Simulation summary

RhSi (Pnma), vacancy-mediated migration of ruthenium, substitutional on the Rh site, paired with a Rh vacancy, b < a < c setting by r²SCAN -> Bader charge of Ru (in the lowest state) -0.80 e, magnetic moment of Ru (in the lowest state) 0 μB, relaxation volume (in the lowest state) -3.9 Å³, shortest Ru-Si distance (in the lowest state) 2.40 Å, shortest Ru-Rh distance (in the lowest state) 2.92 Å
NiSi2 (Fm-3m), Ru on Ni's site by r²SCAN -> Bader charge of Ru -1.40 e, magnetic moment of Ru 0 μB, shortest Ru-Si distance 2.40 Å
an extra Ru atom in amorphous As2Se3, charge 0, mean over cells by r²SCAN (remark: a learned potential made the glass) -> Bader charge of Ru (at the transition state of migration) 0.29 e, net spin moment (at the transition state of migration) 1 μB, distance from Ru to its nearest atom (at the transition state of migration) 2.35 Å, strain energy of the glass (at the transition state of migration) 2.28 eV
clean (0001) surface of ruthenium, surface Ru atom (bonded to 9 Ru, and to C and Hf of the adsorbate; 0.1 Å above the adsorbate-free surface's top heavy atom) beside intact adsorbed HfCp2Cl2, areal coverage of 0.99 per square nanometer by r²SCAN on r²SCAN+rVV10 geometries (remark: partly dissociated, with a bond stretched by over 18%) -> Bader charge of Ru (ground state) 0.02 e, Bader charge of Ru (with the core hole, counting its charge) -0.26 e
ruthenium interstitial in amorphous Ge₂As₃Se₅, q = 0, ensemble mean over amorphous models, lowest-energy site in each by r²SCAN (remark: a learned potential made the glass; the guest binds to a flaw of the glass in some cells) -> Bader charge of Ru 0.22 e, net spin moment 0.0 μB
clean NiSi(010) slab (Miller indices referred to the Pnma cell with b shortest), Ru atom (bonded to H and 6 C, and to 2 Si and Ni of the surface) of intact adsorbed RuCp2, areal coverage of 0.89 per square nanometer by r²SCAN on r²SCAN+rVV10 geometries (remark: the thin slab distorts; the surface is metastable, as it has a lower form; partly dissociated, with a bond stretched by over 18%) -> Bader charge of Ru (ground state) 0.00 e, Bader charge of Ru (with the core hole, counting its charge) -0.27 e, adsorbate's gain of Bader electrons with the core hole (which overstates the charge transfer) 1.08
clean (0001) surface of cobalt, Ru atom (bonded to 8 C, and to 3 Co of the surface) of intact adsorbed (benzene)(1,3-cyclohexadiene)ruthenium, areal coverage of 1.19 per square nanometer by r²SCAN on r²SCAN+rVV10 geometries (remark: partly dissociated, with a bond stretched by over 18%) -> Bader charge of Ru (ground state) 0.47 e, Bader charge of Ru (with the core hole, counting its charge) 0.12 e, adsorbate's gain of Bader electrons with the core hole (which overstates the charge transfer) 0.96
Mo₃Al (Pm3̄n), ruthenium-for-molybdenum substitution (Ru_{Mo}) by r²SCAN -> Bader charge of Ru -1.41 e, magnetic moment of Ru 0 μB, relaxation volume -1.8 Å³, shortest Ru-Mo distance 2.49 Å, shortest Ru-Al distance 2.74 Å
HfC (Fm3̄m), vacancy-mediated migration of ruthenium, replacing carbon, with a carbon-site vacancy as its partner by r²SCAN -> Bader charge of Ru (at the transition state) -1.03 e, magnetic moment of Ru (at the transition state) 0 μB, relaxation volume (at the transition state) 20.9 Å³, shortest Ru-C distance (at the transition state) 2.00 Å, shortest Ru-Hf distance (at the transition state) 2.44 Å